{"formula": "Pd3Zn", "sg": "Pm-3m, no. 221", "xc": "r2SCAN-L", "density of states within about 0.2 eV of the Fermi energy [states/eV per atom]": 1.066, "average electron speed at the Fermi level [10⁵ m/s]": 3.459}